Computed values

SnC7 (P-43m)
functional: AM05+SOC
remark: doubtful
average electron effective mass: 0.48 m_e